First-principles data

* scheelite-type HfGeO4, +1.2% biaxial strain in the (001) plane: PBEsol lowest q = 0 optical phonon frequency ν_opt (minus sign if imaginary) 137.9 cm^-1, mean high-frequency relative permittivity 4.796, isotropically averaged refractive index n(λ → ∞) 2.190, optical birefringence (extraordinary minus ordinary) -0.075
* monoclinic Ba2AuIn3 in Cm, at 4 GPa: r2SCAN lowest q = 0 optical phonon frequency ν_opt (minus sign if imaginary) 48.20 cm^-1
* tetragonal Fe2CoMn2Ni in P4mm: PBEsol (remark: doubtful) lowest q = 0 optical phonon frequency ν_opt (minus sign if imaginary) 127.8 cm^-1
* Heusler VNi2Sn in Fm-3m: r2SCAN lowest q = 0 optical phonon frequency ν_opt (minus sign if imaginary) 96.36 cm^-1
* orthorhombic Zr2Al3Ge in Pmm2: PBEsol lowest q = 0 optical phonon frequency ν_opt (minus sign if imaginary) 93.38 cm^-1
* trigonal Ti3S2Se4 in P3m1, -0.5% biaxial strain in the (0001) plane: r2SCAN+D3(BJ) lowest q = 0 optical phonon frequency ν_opt (minus sign if imaginary) 26.49 cm^-1
* monoclinic SiO2 in P21: r2SCAN lowest q = 0 optical phonon frequency ν_opt (minus sign if imaginary) 51.97 cm^-1, mean high-frequency relative permittivity 2.153, isotropically averaged refractive index n(λ → ∞) 1.467; vs measured: SiO2 (phase not stated): electronic permittivity 2.3 (from n squared); SiO2 (quartz, P3121): refractive index 1.544 (at 589 nm, birefringent)
* monoclinic PdAu4Sn in C2/m: SevenNet-l3i5 (machine-learned potential) lowest q = 0 optical phonon frequency ν_opt (minus sign if imaginary) 39.20 cm^-1